We ran HSE06 on KCmSiS4 (P21) and found that its theoretical band-gap energy is 3.80 eV. When Rb₂Ga₂O(OH)₆ (Aea2) is calculated with HSE06, the theoretical band-gap energy is 5.68 eV. We ran r2SCAN+rVV10 on FrGdCdSe3 (Cmcm) and found that its theoretical band-gap energy is 2.54 eV. We ran HSE06 on Na₂LaBiO₄ (P2/m) and found that its theoretical band-gap energy is 2.76 eV. When AgGa(SeO₄)₂ (P3̄) is calculated with HSE06, the theoretical band-gap energy is 4.12 eV. We ran HSE06 on Tm3CuSiS7 (P63) (remark: 4f levels left out) and found that its theoretical band-gap energy is 2.94 eV. We ran HSE06 on KLi3GeO4 (P-1) and found that its theoretical band-gap energy is 5.99 eV. We ran HSE06 on K2Mn3O7 (P-1) and found that its theoretical band-gap energy is 3.40 eV. When Ca₃Ag₂Ga (P4/mmm) is calculated with r2SCAN, the theoretical band-gap energy is 0.00 eV. We ran r2SCAN on Ti₄ZnAlC₂ (P6̄m2) and found that its theoretical band-gap energy is 0.00 eV. When Ra₃Tc₂O₇ (I4/mmm) is calculated with HSE06, the theoretical band-gap energy is 2.69 eV. When CrNiRu₃ (P2₁/m) is calculated with HSE06, the theoretical band-gap energy is 0.00 eV.